First-principles data

- the reaction Ni(dmap)* → Ni(CH3N(CH3)CH2C(CH3)O)* + H* on Al/Ni-terminated NiAl(110), dmap: 1-dimethylamino-2-propoxide: harmonic transition-state theory on optB88-vdW//rev-vdW-DF2 (remark: the same calculation in rev-vdW-DF2 missed its lab check on barriers; the barrier may be too low, as DFT didn't follow the whole path) log10 of the forward rate constant in s⁻¹ (200 °C) 2.5, log10 of the forward rate constant in s⁻¹ (300 °C) 4.4, log10 of the forward rate constant in s⁻¹ (400 °C) 5.7, log10 of the backward rate constant in s⁻¹ (300 °C, per site at unit coverages) 9.5
- H$_2$O + Si(GeH$_3$)$_3$(OSiH$_3$) → Si(OH)(GeH$_3$)$_2$(OSiH$_3$) + GeH$_4$ (in water), pure water as a continuum only, non-dissociated solutes at 1 mol/L: ωB97M-V/C-PCM//B3LYP-D4 (remark: checked against only a few measurements) Gibbs energy of reaction at 25 °C -90.4 kJ/mol
- pristine Rh(111), N atom (bonded to 2 C and Hf) of intact adsorbed Hf(NMe2)4, coverage = 1.01/nm2: PBEsol ΔSCF on r2SCAN+rVV10 geometries (remark: not checked against measurements; the hole is probably overscreened in this small cell; a charge-transfer final state, so the main line may lie higher) core-level N 1s binding-energy shift (relative to N bonded to 2 C and Hf in gaseous Hf(NMe2)4, after adding the adsorbate-free surface's work function) 0.20 eV
- amorphous gallium zinc oxide with an atomic Ga:Zn ratio of 1:1, Zn atom (neighbours O at 1.96, 1.96 and 1.99 Å; nearest metal Zn at 2.95 Å; 1.91 Å from the defect) with the most spin in its sphere at an O vacancy (charge +1; the missing O was bonded to 2 Ga and 1 Zn; nearest metals Zn at 1.9 Å, Ga at 2.1 Å, Ga at 2.3 Å, Ga at 3.2 Å and Zn at 3.2 Å): LAK on r2SCAN geometries (remark: a learned potential made the glass; it may ionize in a larger cell; this form is never the stable one in HSE06) net s spin on the atom (in its PAW sphere) 0.100 electrons, net p spin on the atom (in its PAW sphere) 0.060 electrons, net d spin on the atom (in its PAW sphere) -0.008 electrons